Q: What does r2SCAN meta-GGA give for La3BiO6 (Cmc2_1)?
A: The magnetic moment per atom is 0.00 μB/atom.

Task: estimate the r2SCAN+rVV10 result for MgC (P-3m1).
Answer: magnetic moment per atom 0.00 μB/atom

Q: What does r2SCAN meta-GGA give for CaYMgNbO6 (P2_1)?
A: The magnetic moment per atom is 0.00 μB/atom.

Q: What does revTPSS give for LaIrSi (P2_13)?
A: The magnetic moment per atom is 0.00 μB/atom.

Task: estimate the r2SCAN meta-GGA result for PtGeO3 (Pmma).
Answer: magnetic moment per atom 0.00 μB/atom

Q: What does SCAN give for Al2SiO5 (C2/c)?
A: The magnetic moment per atom is 0.00 μB/atom.

Task: estimate the r2SCAN meta-GGA result for Cu2Be2O5 (Pmna).
Answer: magnetic moment per atom 0.00 μB/atom

Q: What does r2SCAN meta-GGA give for orthorhombic CaTiO3 (Pnma)?
A: The magnetic moment per atom is 0.00 μB/atom.

Q: What does r2SCAN+rVV10 give for HgReCl6 (C2)?
A: The magnetic moment per atom is 0.00 μB/atom.

Task: estimate the r2SCAN meta-GGA result for KSrNbMoO6 (Fddd).
Answer: magnetic moment per atom 0.00 μB/atom

Q: What does r2SCAN+rVV10 give for Cu5InTe4 (P3m1)?
A: The magnetic moment per atom is 0.00 μB/atom.

Task: estimate the r2SCAN meta-GGA result for Sn2Si (P6_3/mcm).
Answer: magnetic moment per atom 0.00 μB/atom

Q: What does r2SCAN meta-GGA give for Sr3LaScN4 (Cm)?
A: The magnetic moment per atom is 0.00 μB/atom.

Task: estimate the r2SCAN+rVV10 result for InC2 (Immm).
Answer: magnetic moment per atom 0.00 μB/atom

Task: estimate the r2SCAN meta-GGA result for K3LiGe4 (Pnma).
Answer: magnetic moment per atom 0.00 μB/atom

Q: What does r2SCAN+rVV10 give for PtWSe4 (P3m1)?
A: The magnetic moment per atom is 0.00 μB/atom.

Task: estimate the r2SCAN meta-GGA result for Rh2GeS5 (P-1).
Answer: magnetic moment per atom 0.00 μB/atom

Q: What does r2SCAN+U give for ZrTiVO6 (Pca2_1) (remark: the magnetic order is undecided)?
A: The magnetic moment per atom is 0.11 μB/atom.

Task: estimate the r2SCAN meta-GGA result for AlGe4 (Cmcm).
Answer: magnetic moment per atom 0.00 μB/atom

Q: What does r2SCAN meta-GGA give for wurtzite CdTe (P63mc)?
A: The magnetic moment per atom is 0.00 μB/atom.

Task: estimate the r2SCAN meta-GGA result for VRu3Ge2 (P-3m1).
Answer: magnetic moment per atom 0.00 μB/atom

Q: What does r2SCAN+rVV10 give for ZnBe2S3 (P4_2/mnm)?
A: The magnetic moment per atom is 0.00 μB/atom.

Task: estimate the r2SCAN meta-GGA result for RbN (P4/nmm).
Answer: magnetic moment per atom 0.00 μB/atom

Task: estimate the r2SCAN+U result for MnPdF4 (R-3).
Answer: magnetic moment per atom 0.00 μB/atom